{"formula": "Cs2HgSiSe4", "sg": "I-4", "case": "using the Cs2HgGeSe4 cell parameters", "xc": "DD-r2SCANH", "calculated min. direct gap [eV]": 2.835}
{"formula": "SnSi3O8", "sg": "C2/m", "xc": "DD-r2SCANH", "calculated energy gap [eV]": 6.94}
{"formula": "intermetallic LaCu2Ag3", "sg": "P6/mmm", "xc": "PBEsol", "lowest zone-center optical phonon frequency (negative if imaginary) [cm⁻¹]": 53.47, "basal-plane ρ_e-ph at 300 K [μΩ·cm]": 40.57, "c-axis electron-phonon resistivity at 300 K [μΩ·cm]": 15.59, "electron-phonon coupling strength λ": 0.470, "electron mean free path at 300 K [nm]": 4.850}
{"formula": "NaNiO2 (sodium nickel oxide)", "sg": "P2_1/c", "case": "[100]–[010] shear strain: +4.5%", "xc": "PET-OMat-S (machine-learned potential)", "ΔE vs. the undeformed cell [meV/atom]": 3.520, "shear stress [GPa]": 2.444}